First-principles data

[LAK] Pt3Se6S2 (space group P1) (remark: doubtful: it includes the strain energy of another functional's geometry): energy of mixing from Pt3Se8 and Pt3S8 in the R-3 structure = 8.176 meV/atom